PBE predicts that Fe3AuNi8 in #47 has an electronic density of states near the Fermi level (within about 0.4 eV) of 0.922 states/eV per atom, a degree of spin polarisation around EF of -63.11 % and a maximum local spin moment of 2.925 μ_B.
rev-vdW-DF2 predicts that Sn2Ge2SSe3 in #6 (uniaxial strain ε = -1.2% along [100]) has a V/N of 24.8 Å³/atom.
r²SCAN predicts that TiO2 in #227 (remark: doubtful: it includes the strain energy of another functional's geometry) has an E_form of -3.22 eV per atom. As measured, TiO2 (rutile, P42/mnm) has a formation enthalpy of -944 kJ/mol, or -3.261 eV/atom (298 K).
MACE-MPA-0 (machine-learned potential) gives Fe2Ni in #225 (remark: without LO-TO splitting) a highest Γ-point phonon frequency of 229 cm-1.